Computed values

Task: estimate the r2SCAN+rVV10 result for XeF$_2$ on unpassivated GaAs(110) (coverage 0.74 per nm², reacted: split into Xe (unbound), F (on Ga) and F (on As), 2 Xe-F bonds opened).
Answer: non-local van der Waals contribution to the adsorption energy -0.21 eV